{"formula": "Ga₂S₃", "sg": "No. 167", "xc": "PET-OMat-S (machine-learned potential)", "shear modulus (Hill average) [GPa]": 22.80, "Young's modulus (Hill average) [GPa]": 62.63, "elastic constant C11 [GPa]": 135.3, "elastic constant C12 [GPa]": 74.86, "elastic constant C13 [GPa]": 47.45, "elastic constant C33 [GPa]": 136.2}